Simulation summary

With rev-vdW-DF2, we obtain for the band of the O-H stretch of OH bonded to Ru and Si (one mode per cell) at the reacting site before the step O-Ru(EtCp)* + N2H4 → O-Ru(NHNH2)* + EtCpH (earlier: Ru(EtCp)(dmpd) binds at O-H and loses dmpd as Hdmpd; dmpd = 2,4-dimethylpentadienyl) on α-cristobalite SiO2(101) with 4.9 single silanols per nm² (1.6 nm² cell) (remark: such values missed their lab check in r2SCAN+rVV10) a harmonic frequency ω of 3665 cm⁻¹.